Computed values

Crystal; System; Theory; Remark; Dissociation energy at 0 K [eV]
gas-phase reaction CH⁻ → C⁻ + H; -; ωB97M-V//ωB97X-D3(BJ); not checked against measurements; 3.37
gas-phase dissociation GeF4(thf)⁻ (in loosely held pieces) → GeF3(thf)⁻ (as loosely held pieces) + F; thf: tetrahydrofuran; ωB97M-V//ωB97X-D3(BJ); not checked against measurements; 2.83
the gas-phase dissociation LaCl3(C2H4)⁺ → LaCl3⁺ + C2H4; -; ωB97M-V//ωB97X-D3(BJ); not checked against measurements; 1.22
gas-phase dissociation AlMe(acac)⁺ → AlMe⁺ + acac; acac: acetylacetonato; ωB97M-V//ωB97X-D3(BJ); not checked against measurements; 6.87
the gas-phase dissociation In(C5Me5)Me⁺ → In(C5Me5) + CH3⁺; -; ωB97M-V//ωB97X-D3(BJ); not checked against measurements; 4.70
gas-phase dissociation Pt(MeCp)Me⁻ (rearranged) → Pt(MeCp)⁻ (rearranged) + CH3; -; ωB97M-V//ωB97X-D3(BJ); not checked against measurements; 2.96
gas-phase dissociation MoCl5(NHtBu)⁺ (rearranged) → MoCl5⁺ + NHtBu; -; ωB97M-V//ωB97X-D3(BJ); "not checked against measurements; the ion is at best metastable"; 2.78
gas-phase dissociation GeH3(iPr)⁺ → GeH2(iPr)⁺ + H; -; ωB97M-V//ωB97X-D3(BJ); not checked against measurements; 1.63